DFT results

MgNbPt$_{2}$ [P4/mmm], (110)-oriented surface, d$_{slab}$ = 4.0 Å by r²SCAN -> surface energy 1.98 J/m²
TaNi$_{7}$ [P$\bar{6}$m2] by GGA-PBEsol -> density of states within about 0.4 eV of the Fermi level 1.439 states/eV per atom
Mg$_{5}$Au$_{3}$ [I4/mcm], Zn on the Au site (next to 10 Mg), 8.33% Zn substitution by PBEsol+D3(BJ) -> density of states within about 0.4 eV of the Fermi level 0.266 states/eV per atom
6R-TaSe2 [R3m], Sr substituting for Ta (site 1 of 2), 1 in 8 by r²SCAN -> density of states within about 0.4 eV of the Fermi level 0.437 states/eV per atom